First-principles data

Q: What does r2SCAN+rVV10 give for the reaction O-Nb(OEt)4* + H2O → O-Nb(OH)(OEt)3* + EtOH (co-reactant's ligand exchange; following O-H* + Nb(OEt)5 → O-Nb(OEt)4* + EtOH; the grafted Nb is bonded to one O and one OH of the surface) on hydroxylated α-cristobalite SiO2(101) (single silanols, 4.9 OH/nm²) (A_cell = 1.63 nm²) (remark: this method missed its lab check on barriers; the path ends above the lowest product, and the step's own rise may be far lower)?
A: The overall barrier E_b (biggest climb from any state to a downstream state, up to and including desorption) is 1.50 eV.

Task: estimate the RPBE//r2SCAN+rVV10 result for the etch step *Co + *F → CoF(g) (the Co is an adatom, and takes F from the terrace) on Co(0001) with 1.2 F/nm² on the terrace (0.84 nm² slab cell) (remark: not checked against measurements; the open-shell product is less sure).
Answer: largest cumulative energy rise from any state to a later one on the reaction and desorption pathway 2.77 eV

Task: estimate the RPBE on rescaled rev-vdW-DF2 geometries result for inward migration of atomic oxygen at the (100) surface of iridium (1.7 O atoms per nm², from the lowest-energy adsorption site to the lowest-energy subsurface site at depth ≤ 2.15 Å) (remark: the same calculation in rev-vdW-DF2 missed its lab check; the real surface reconstructs, unlike this one).
Answer: ZPE-uncorrected overall barrier 3.42 eV

Q: What does r2SCAN+rVV10 give for the ligand transfer F* + Ga(CH3)3 → CH3* + GaF(CH3)2, which hands CH3 to a top Hf atom (originally bonded to 5 F and 1 O) on a-HfO2 with 6.7 F/nm² (1.19 nm² slab cell) (remark: this method missed its lab check on barriers; a higher saddle may lie on the way; a lower path may exist; a more strongly bound state lies off this path; one patch of a glass that a learned potential made; the barrier may be largely the molecule's release from another site; the saddle may be that of another motion; the surface is metastable, as it has a lower form)?
A: The largest cumulative energy rise from any state to a later one on the reaction and desorption pathway is 1.98 eV.

Task: estimate the r2SCAN+rVV10 result for the etch step *W + *I → WI(g) (the W is an adatom, and takes I from the terrace) on W(110) with 0.9 I/nm² on the terrace (1.13 nm² slab cell) (remark: not checked against measurements; a higher saddle may lie on the way; the open-shell product is less sure; the saddle may be that of another motion).
Answer: largest cumulative energy rise from any state to a later one on the reaction and desorption pathway 7.65 eV

Q: What does r2SCAN+rVV10 give for the ligand transfer F* + B(NMe2)3 → NMe2* + BF(NMe2)2, which hands NMe2 to a top Zn atom (originally bonded to 4 F and 1 O) on fluorinated wurtzite ZnO(10-10), with 11.9 F per nm² (1.34 nm² cell) (remark: this method missed its lab check on barriers; other bonds change too; the path was followed in a higher electronic state; the product has a lower form; the surface is metastable, as it has a lower form)?
A: The largest cumulative energy rise from any state to a later one on the reaction and desorption pathway is 1.21 eV.